Simulation summary

Formula & Symmetry & System & Theory & Remark & Result \\
\hline
Ag4HgGe2S7 & Cc, monoclinic & substitutional Ga impurity at the Ge site (site 1 of 2), substituted fraction x = 1/4 & WC & doubtful: it includes the strain energy of another functional's geometry & substitution energy E_sub -0.19 eV \\
D019 trititanium aluminide & - & substitutional Mg impurity at the Ti site, substituted fraction x = 1/18 & HSE & - & calculated energy of the lowest unoccupied state relative to the highest occupied state 0.000 eV \\
Co4PtNi (11-20) & P6/mmm, hexagonal & film 4.0 angstroms in thickness & HSE & doubtful: the cells may be in different spin or electronic states, so their differences needn't come from the stated change & work function Φ 4.48 eV \\
RbBa2TaO5 & Immm & (100) surface, 6.1 Å film & HSE & - & calculated minimum direct band gap 3.120 eV \\
Sc5Si3 & P6_3/mcm, hexagonal & substitutional Cd impurity at the Sc site (15-fold site), substituted fraction x = 1/20 & GGA-PBEsol & - & substitution energy E_sub 1.39 eV \\
TiCu2Al (10-10) & P6_3/mmc, hexagonal & film 7.1 angstroms in thickness & DFT-LDA & doubtful: it includes the strain energy of another functional's geometry & γ_surf 2.52 J/m^2 \\
pyrite-type palladium pernitride & - & - & HSEsol & - & calculated maximum gap around the Fermi energy 0.294 eV; calculated energy of the lowest unoccupied state relative to the highest occupied state 0.294 eV \\
CaGe3 & I4/mmm, tetragonal & - & r2SCAN+rVV10 & doubtful & DOS near E_F (about ±0.4 eV) 0.379 states/eV per atom \\